the gas-phase dissociation CoCp(C4H6) → CoCp + 1,3-C4H6, ligand: butadiene | ωB97M-V//ωB97X-D3(BJ) (remark: not checked against measurements) | BDE(0 K) 2.15 eV
substitutional Cl on the O site in amorphous Ga-Zn-O (Ga:Zn = 1:2) | HISS (remark: a learned potential made the glass; not checked against measurements) | standard deviation over sites of the Fermi level, counted upwards from the conduction band minimum, at which the ion takes two electrons and parts into a neutral O vacancy and a distant ion (charge +1) 0.23 eV
Ti(HCl)CpNCl2 adsorbed on N/Ti-terminated TiN(100) | optB88-vdW//rev-vdW-DF2 (remark: the same calculation in rev-vdW-DF2 missed its lab check; some starts fell apart, so it may be short-lived) | formation energy relative to Ti(s), CH4(g), HCl(g), NH3(g) and H2(g) -0.55 eV
TaN(100) (cubic, clean, distorted), Ti atom (bonded to 4 O, and to N of the surface) of intact adsorbed Ti(OiPr)4, coverage 0.65 × 10¹⁴ cm⁻² | r2SCAN+rVV10 (remark: the thin slab distorts; the surface is metastable, as it has a lower form) | shortest Ti-O bond distance 2.02 Å | largest bond length d(Ti–O) 2.12 Å | titanium–nitrogen bond distance to the surface 2.00 Å | height above the topmost non-hydrogen atom of the adsorbate-free surface 1.4 Å
H at the Σ7 (321)[-111] symmetric tilt grain boundary in bcc W, one solute atom per 0.94 nm² | DFT-r2SCAN (remark: not checked against measurements) | energy to move an interstitial solute from bulk W to the free surface, solute as found on cleavage (negative if bound) -1.62 eV
3C-SiC, yttrium replacing silicon, electrically neutral, paramagnetic with 1 unpaired e⁻ | DFT-HSE06 (remark: from a small supercell, whose images affect the defect strongly) | Y self-force constant along the softest principal axis 18.3 eV/Å² | middle eigenvalue of the on-site force-constant matrix of Y 18.3 eV/Å² | on-site IFC of Y (stiffest axis) 22.7 eV/Å²
single Nb adatom at a close-packed step of fcc Co(100) | transition-state theory on RPBE (remark: the same calculation in r2SCAN+rVV10 missed its lab check on barriers; the adatom is metastable, as it's lower once it enters or rearranges the surface) | single-path hop rate of a step-attached adatom along the step foot at 25 °C 1.9e+08 s⁻¹ | single-path hop rate of a step-attached adatom along the step foot at 100 °C 1.2e+09 s⁻¹ | single-path hop rate of a step-attached adatom along the step foot at 250 °C 1e+10 s⁻¹ | single-path hop rate of a step-attached adatom along the step foot at 400 °C 3.4e+10 s⁻¹
β-Si3N4 (0001) slab with 6.0 surface NH2 and 6.0 surface NH per square nanometer, etch step (*N)2(*NH)SiF + HF(g) → (*N)2SiF2···*NH2 (HF adding across the Si-N back bond (to *NH), with a neighbouring group of the surface as the proton's relay), surface area of 1.50 nm² per cell | transition-state theory on rev-vdW-DF2//r2SCAN+rVV10 (remark: r2SCAN+rVV10 missed its lab check on barriers; a higher saddle may lie on the way; other bonds change too) | log10 of the gas-surface reaction rate per open site in s⁻¹ at 1 Torr and 250 °C, gas phase as the initial state -3.9 | log10 of the gas-surface reaction rate per open site in s⁻¹ at 1 Torr and 600 °C, gas phase as the initial state -1.7 | common logarithm of the elementary-step rate constant in s⁻¹ at 25 °C, referenced to the adsorbed state -10.2 | common logarithm of the elementary-step rate constant in s⁻¹ at 250 °C, referenced to the adsorbed state -0.7 | common logarithm of the elementary-step rate constant in s⁻¹ at 600 °C, referenced to the adsorbed state 4.3